Computed values

[DFT (r2SCAN)] Cu (Fm-3m), cleavage through a sheet of Ru on Cu sites in the (111) plane, 6.03 Ru per nm² or 1 per 3 primitive cells of the plane, neutral cell, cut between atomic planes 2.06 Å apart: ideal work of separation (rigid, fully separated) = 3.298 J/m^2
[DFT (r2SCAN)] Si (Fd-3m), cleavage through a sheet of P on Si sites in the (111) plane, 7.8 P per nm² or 1 per primitive cell of the plane, neutral cell, cut between atomic planes 2.36 Å apart: rigid decohesion energy at an opening of 0.25 Å = 0.279 J/m^2, rigid decohesion energy at an opening of 0.33 Å = 0.421 J/m^2, rigid decohesion energy at an opening of 0.45 Å = 0.629 J/m^2, rigid decohesion energy at an opening of 0.65 Å = 0.879 J/m^2, rigid decohesion energy at an opening of 0.9 Å = 1.085 J/m^2, rigid decohesion energy at an opening of 1.4 Å = 1.295 J/m^2
[DFT (r2SCAN)] BP (boron monophosphide) (F-43m), brittle cleavage parallel to the (110) crystallographic plane, both surfaces B–P terminated, initial interplanar distance 1.60 Å at the cleavage plane: rigid decohesion energy at an opening of 0.15 Å = 0.197 J/m^2, rigid decohesion energy at an opening of 0.3 Å = 0.673 J/m^2, rigid decohesion energy at an opening of 0.45 Å = 1.294 J/m^2, rigid decohesion energy at an opening of 0.6 Å = 1.972 J/m^2, rigid decohesion energy at an opening of 0.8 Å = 2.868 J/m^2, rigid decohesion energy at an opening of 1.05 Å = 3.858 J/m^2
[DFT (r2SCAN)] NiAl (Pm-3m), cleavage on the (210) plane, cut between atomic planes 0.64 Å apart, with Ni outermost on one side and Al on the other (remark: r2SCAN probably overstates the clean faces' magnetism): rigid decohesion energy at an opening of 1.4 Å = 3.111 J/m^2, rigid decohesion energy at an opening of 1.9 Å = 3.810 J/m^2, rigid decohesion energy at an opening of 2.6 Å = 4.320 J/m^2, rigid decohesion energy at an opening of 3.6 Å = 4.613 J/m^2, ideal work of separation (rigid, fully separated) = 4.712 J/m^2
[DFT (r2SCAN)] ZrSi2 (zirconium disilicide) (Cmcm), brittle cleavage parallel to the (010) crystallographic plane, C49 structure with c < a < b, both fracture faces Si-terminated, cut through a 1.53 Å interlayer gap: rigid decohesion energy at an opening of 0.15 Å = 0.108 J/m^2, rigid decohesion energy at an opening of 0.3 Å = 0.391 J/m^2, rigid decohesion energy at an opening of 0.45 Å = 0.779 J/m^2, rigid decohesion energy at an opening of 0.6 Å = 1.210 J/m^2, rigid decohesion energy at an opening of 0.8 Å = 1.783 J/m^2, rigid decohesion energy at an opening of 1.05 Å = 2.418 J/m^2